Simulation summary

We ran r2SCAN on an In atom (bonded to 6 O; 3.04 Å from the defect) at interstitial H (charge -1; as a hydroxyl; nearest metals Ga at 2.3 Å, Ga at 2.6 Å, In at 2.9 Å, Ga at 2.9 Å and Zn at 3.0 Å) in a-InGaZnO₄ cooled at a rate of 270 × 10¹² K/s (remark: not checked against measurements; a learned potential made the glass; metals trap two of the electrons, and in HSE06 such forms are almost never as stable as charge +1; includes a lasting rearrangement of the glass; without the cell's charged background, about 0.2 eV higher per unit of positive charge; with the core hole its sign may differ) and found that its initial-state contribution to the In 1s binding energy shift from the average over In atoms in the defect-free film is -0.23 eV and its initial-state ΔBE(In 1s) vs. the same atom without the defect is 0.22 eV. We ran r2SCAN on an In atom (bonded to 5 O; 2.48 Å from the defect) at interstitial H (charge -1; as a hydroxyl; nearest metals Zn at 2.4 Å, Ga at 2.5 Å, In at 2.5 Å, In at 3.0 Å and Ga at 3.2 Å) in amorphous oxide with a metal composition of In:Ga:Zn = 2:2:1 (remark: not checked against measurements; a learned potential made the glass; it may ionize in a larger cell; metals trap two of the electrons, and in HSE06 such forms are almost never as stable as charge +1; without the cell's charged background, about 0.2 eV higher per unit of positive charge; with the core hole its sign may differ) and found that its initial-state contribution to the In 1s binding energy shift from the average over In atoms in the defect-free film is -0.15 eV and its initial-state ΔBE(In 1s) vs. the same atom without the defect is -0.07 eV.